- Au2CuSn3 [Cm], biaxially strained by -3% in the (010) plane, cell otherwise fixed: r2SCAN ⟨σ_∥⟩ (tension positive) -7.085 GPa
- Ga2Ge2Te5 [P-3m1], +3% isotropic strain within the (0001) plane: r²SCAN+rVV10 ⟨σ_∥⟩ (tension positive) 2.544 GPa